Calculated properties

We ran r²SCAN on the (001) face of tetragonal Fr5HF4 (I4/m) (9.2 Å film) and found that its calculated lowest direct bandgap is 2.985 eV.
We ran HSE06 on the neutral silicon vacancy in tetragonal CaFeNiSi2 (I-4m2) (45-atom cell) and found that its density of states N(E) averaged over approximately E_F ± 0.4 eV is 0.318 states/eV per atom, its near-E_F spin polarization is 21.55 %, its M_tot per cell is 23.11 μB and its maximum site-projected spin moment is 3.149 μB.